| Formula | Space group | Method | Result |
|---|---|---|---|
| RbAu4Ga4 | I4/m | DFT-r2SCAN | average Bader charge of Rb 0.78 e; average Bader charge of Au -0.77 e; average Bader charge of Ga 0.58 e |
| La3RhAl3Si2 | No. 189 | DFT-r2SCAN | average Bader charge of La 1.35 e; average Bader charge of Rh -2.54 e; average Bader charge of Al 0.70 e; average Bader charge of Si -1.80 e |
| CaPd2Zn2 | No. 139 | DFT-r2SCAN | average Bader charge of Ca 1.45 e; average Bader charge of Pd -0.83 e; average Bader charge of Zn 0.11 e |
| K4CdP2 | No. 166 | r2SCAN+rVV10 | average Bader charge of K 0.75 e; average Bader charge of Cd 0.00 e; average Bader charge of P -1.50 e |
| AmClF | No. 129 | DFT-r2SCAN | average Bader charge of Am 1.63 e; average Bader charge of Cl -0.80 e; average Bader charge of F -0.83 e |
| Ca2IrZn3Ga4 | No. 115 | DFT-r2SCAN | average Bader charge of Ca 1.41 e; average Bader charge of Ir -1.28 e; average Bader charge of Zn -0.25 e; average Bader charge of Ga -0.19 e |
| Li4MnNbW2O12 | No. 1 | r2SCAN+U | average Bader charge of Li 0.91 e; average Bader charge of Mn 1.90 e; average Bader charge of Nb 2.87 e; average Bader charge of W 3.20 e; average Bader charge of O -1.23 e |
| LaSc4Te6 | No. 63 | r2SCAN+rVV10 | average Bader charge of La 1.68 e; average Bader charge of Sc 1.57 e; average Bader charge of Te -1.32 e |
| ZrCuGaGe | No. 129 | DFT-r2SCAN | average Bader charge of Zr 1.47 e; average Bader charge of Cu -0.23 e; average Bader charge of Ga -0.41 e; average Bader charge of Ge -0.83 e |
| Sr2Zn5Sn3 | No. 99 | DFT-r2SCAN | average Bader charge of Sr 1.39 e; average Bader charge of Zn -0.12 e; average Bader charge of Sn -0.72 e |
| CaFe2AsN | No. 63 | DFT-r2SCAN | average Bader charge of Ca 1.45 e; average Bader charge of Fe 0.61 e; average Bader charge of As -1.11 e; average Bader charge of N -1.56 e |
| Ag2RhGa | P4/mmm | DFT-r2SCAN | average Bader charge of Ag -0.04 e; average Bader charge of Rh -0.40 e; average Bader charge of Ga 0.48 e |